DFT results

Compound & Symmetry & Case & Functional & Remark & Surface formation energy [J/m^2] \\
\hline
Nb8Co & I4/mmm & (100) surface, 4.8 Å film & HSE06 & doubtful: it includes the strain energy of another functional's geometry & 2.37 \\
SnIn$_{2}$ZnSb$_{4}$(100) slab & I$\bar{4}$2m, No. 121 & film thickness 12.8 Å & r²SCAN & - & 0.70 \\
Cu$_{4}$NiCo(11$\bar{2}$0) slab & P3m1, No. 156 & film thickness 6.2 Å & EAM (force field) & - & 1.86 \\
HfTiCu & P4/nmm & (110) surface, 4.3 Å film & HSE06 & doubtful: it includes the strain energy of another functional's geometry & 2.04 \\
CoIr(010) slab & Pnma, No. 62 & film thickness 8.4 Å & HSE06 & doubtful: it includes the strain energy of another functional's geometry & 1.59 \\
Ni$_{2}$MgSi$_{2}$(100) slab & I4/mmm, No. 139 & film thickness 5.7 Å & r²SCAN & - & 1.51 \\
VMo3Ga2C2 & P3m1 & (11-20) surface, 7.5 Å film & r²SCAN & - & 2.43 \\
AgLaCs$_{2}$I$_{6}$(10$\bar{1}$0) slab & P$\bar{3}$m1, No. 164 & film thickness 14.5 Å & PBEsol & - & 0.06 \\